Calculated properties

With HISS, we obtain for an O vacancy with added N near the interface of monoclinic HfO2(001) on amorphous SiO2 (0.5 Å into the monoclinic HfO2 from interface 2) (remark: one site in one model; shallow levels aren't counted) a thermodynamically stable charge state at E_F = E_VBM of monoclinic HfO2 of 2 e and a charge state of lowest formation energy, Fermi level at the CBM of monoclinic HfO2 of -1 e.